DFT results

## F-terminated Ge(110) with one F per top-layer Ge atom, etch step (*Ge)(*GeF)GeF2 + Br2(g) → (*Ge)GeBrF2 + *GeBrF (Br2 breaking the Ge-Ge chain bond; once the site has reacted with 1 F2), simulation cell with a 1.36 nm² cross-section parallel to the surface
r2SCAN+rVV10 results
Ge-Br distance at the transition state (a bond that the reaction forms, shorter of two): 2.62 Å
Ge-Br distance at the transition state (a bond that the reaction forms, longer of two): 2.70 Å
Br–Br distance at the saddle point, bond broken by the reaction: 2.52 Å
Ge–Ge distance at the saddle point, bond broken by the reaction: 2.81 Å
minimum possible magnitude of the TS imaginary frequency: 252 1/cm